Calculated properties

crystal  space group  system  theory  ²⁷Al quadrupolar coupling constant [MHz]  atomic spin population (Voronoi partitioning) [electrons]
wurtzite AlN  P63mc  O on N's site next to Ti on Al's site, charge +1, spin 1/2, about Cs symmetry, nucleus: Al with 4 N at 1.88 to 1.89 Å, 3.23 Å from the atom with the most spin  r²SCAN on HSE06 geometries  -1.44  0.009